Calculated properties

Task: estimate the B1WC result for Se-site I (site 2 of 4) in KAsSe$_{2}$ (Cc) (sublattice concentration 1/16) (remark: doubtful).
Answer: calculated widest DOS gap near the Fermi level E$_{F}$ 1.110 eV